Calculated properties

* Pd(100)|MgO|NiO|MgO at −0.2% strain: our DFT code (r²SCAN) electronic work function φ 3.24 eV, ΔE$_{ord}$ 82.8 meV, stress in the film -19.0 N/m, separation work 1.02 J/m²
* 2% compressively strained Ag(100)–NiO–MgO–NiO stack: VASP (PBE+U) electronic work function φ 3.58 eV, ΔE$_{ord}$ 72.1 meV, separation work 0.422 J/m²
* NiO overlayer on NiO-covered Ag(100): our DFT code (r²SCAN) electronic work function φ 3.72 eV, ΔE$_{ord}$ 92.5 meV, stress in the film 5.05 N/m, separation work 0.948 J/m²